DFT results

HSE06+D3(BJ) predicts that an atomically thin sheet of germanium monophosphide [#160] (number of layers: 2) (remark: doubtful) has an electron affinity of 4.29 eV.
HISS predicts that strontium iron niobate [#14] (remark: not the ground state) has a largest spin moment on one atom of 4.257 μB.
r²SCAN+SOC gives Sr incorporated on the La sublattice (Sr_La) in La4Rh [#141] (1 in every 24 substituted) (remark: doubtful: it includes the strain energy of another functional's geometry) a substitution energy of 0.43 eV.
r²SCAN predicts that the (010) face of La3NiSi3 [#44] (film thickness 6.5 Å) has a mean distance to the nearest neighbour of 2.662 Å, a distance between the film's outermost nuclei of 4.475 Å and a shortest distance between two atoms of 2.281 Å.
r²SCAN gives a neutral Si vacancy defect (Vac_Si) (site 4 of 6) in SnSi3C [#8] (supercell of 30 atoms) (remark: doubtful: the cells may differ in a second way, such as a distortion that only some of them made, so their differences needn't come from the stated change) a density of states within about 0.4 eV of the Fermi level of 0.145 states/eV per atom.
MACE-MPA-0 (machine-learned potential) gives Zr4CrZn3 [P4/mmm] a lowest optical phonon at the zone centre (negative if imaginary) of 55.21 cm⁻¹.
GGA-PBEsol predicts that S incorporated on the O sublattice (S_O) (next to 1 Bi) in KBa2BiO5 [#71] (1 in every 20 substituted) has a substitution energy of 1.77 eV.
HSE predicts that YAgIn5 [P4/mmm] has a bulk modulus of 56 GPa.
HSEsol predicts that the (100) face of Ti2Pt2In [#127] (film thickness 7.4 Å) has a density of states within about 0.2 eV of the Fermi level of 0.507 states/eV per atom.
HSE predicts that Al3AsSb2 [#119] has a theoretical widest gap near the Fermi level of 1.669 eV and a theoretical gap between filled and empty levels of 1.669 eV.
LDA predicts that Ta2WMoSe8 [#156] has a density of states within about 0.4 eV of the Fermi level of 0.363 states/eV per atom.
GGA-PBEsol gives the (100) face of Co3Ni [#139] (film thickness 3.5 Å) a surface energy of 2.85 J/m².